Calculated properties

Compound  Symmetry  System  Functional  Remark  Result
InAlP2  P-4m2  Be on Al's site  hybrid DFT (HSE06)  not checked against measurements  most positive thermodynamically stable charge state 0.00 e; lower limit of the stable charge states -1 e
ordered Mg0.25Zn0.75Se  P-43m, cubic  point defect Na_{Mg}, an ordered alloy  hybrid DFT (HSE06)  a lower state may be missing; a further charge may be stable; not checked against measurements  most positive thermodynamically stable charge state 1 e; lower limit of the stable charge states -1 e
ordered Mg0.5Zn0.5Se  P-4m2, tetragonal  point defect Cl_{i}, an ordered alloy  DD-RSH-CAM  a lower state may be missing; a charge may not be stable; a further charge may be stable; the guest may have taken a host atom's site; this method missed its lab check  most positive thermodynamically stable charge state 2 e
ordered PbZr0.5Ti0.5O3  R3m, rhombohedral  point defect Fe_{Pb}, on the 3a site with 9 O neighbours at a mean 2.77 Å  hybrid DFT (HSE06)  a lower state may be missing; a charge may not be stable; this method missed its lab check  most positive thermodynamically stable charge state 3 e
Si2CN4  Aea2, orthorhombic  point defect Ta_{Si}  r2SCAN with HSE06 band edges  a further charge may be stable; this method missed its lab check  most positive thermodynamically stable charge state 1 e
ordered Hf0.5Zr0.5O2  P21, monoclinic  point defect K_{Hf}, an ordered alloy  DD-RSH-CAM  a further charge may be stable  most positive thermodynamically stable charge state 2 e; lower limit of the stable charge states -3 e
Bi3SbTe6  R-3m, rhombohedral  point defect Ta_{i}, an ordered alloy  hybrid DFT (HSE06)  a lower state may be missing; a charge may not be stable; a further charge may be stable; this method missed its lab check  most positive thermodynamically stable charge state 5 e
hafnon (HfSiO4)  -  point defect Cu_{Hf}  r2SCAN with HSE06 band edges  this method missed its lab check  most positive thermodynamically stable charge state 1 e; lower limit of the stable charge states -3 e
ordered ZnSe0.25S0.75  P-43m, cubic  point defect Re_{Zn}, an ordered alloy  hybrid DFT (HSE06)  a charge may not be stable  most positive thermodynamically stable charge state 3 e; lower limit of the stable charge states -1 e
tetragonal PbTiO3  P4mm  Be on Ti's site  r2SCAN with HSE06 band edges  a further charge may be stable  most positive thermodynamically stable charge state 0.00 e; lower limit of the stable charge states -2 e
stibnite Sb2S3  Pnma  interstitial P  DD-RSH-CAM  a lower state may be missing; this method missed its lab check  most positive thermodynamically stable charge state 5 e
alpha-MoO3  Pnma  interstitial W  hybrid DFT (HSE06)  a lower state may be missing; a further charge may be stable; this method missed its lab check  most positive thermodynamically stable charge state 6 e; lower limit of the stable charge states 0.00 e
rhombohedral AlLaO3  -  point defect Pd_{La}  DD-RSH-CAM  -  most positive thermodynamically stable charge state 1 e; lower limit of the stable charge states -3 e
ordered Ga0.875Al0.125As  F-43m, cubic  point defect Na_{Ga}, an ordered alloy, on the 24g site with 4 As neighbours at a mean 2.46 Å  r2SCAN with HSE06 band edges  a lower state may be missing; a further charge may be stable  most positive thermodynamically stable charge state 0.00 e; lower limit of the stable charge states -2 e
ordered In0.75Al0.25As  P-43m, cubic  point defect Ag_{In}, an ordered alloy  hybrid DFT (HSE06)  -  most positive thermodynamically stable charge state 0.00 e